trigonal In3Al2GaSb6 (space group P31m), -0.75% (0001) biaxial strain; r²SCAN; lowest optical-branch frequency at the BZ center (negative for an imaginary mode): 38.12 cm^-1